DFT results

Q: What does DFT-r2SCAN give for Hf4Mo3Mn5 in P-6m2?
A: The shear modulus G is 75 GPa and the E-modulus is 186 GPa.

Task: estimate the DFT-r2SCAN result for Mg3Fe12Ni8B6 in Fm-3m.
Answer: shear modulus G 80 GPa and E-modulus 209 GPa

Task: estimate the DFT-r2SCAN result for Ni16CoFe6Si7O40 in Imm2.
Answer: shear modulus G 90 GPa and E-modulus 235 GPa

Task: estimate the DFT-r2SCAN result for Rb8Ba6Lu6SnTe7O42 in R-3.
Answer: shear modulus G 94 GPa and E-modulus 231 GPa

Task: estimate the r2SCAN+U result for HfV4O6 in Pnma.
Answer: shear modulus G 88 GPa and E-modulus 225 GPa

Task: estimate the r2SCAN+rVV10 result for BeB10CAs2 in Cm.
Answer: shear modulus G 170 GPa and E-modulus 390 GPa

Task: estimate the DFT-r2SCAN result for Ba2Sb2O5 in Pnma.
Answer: shear modulus G 20 GPa and E-modulus 52 GPa

Q: What does DFT-r2SCAN give for LaTh2Os2Ga2 in Immm?
A: The shear modulus G is 32.4 GPa and the E-modulus is 87.9 GPa.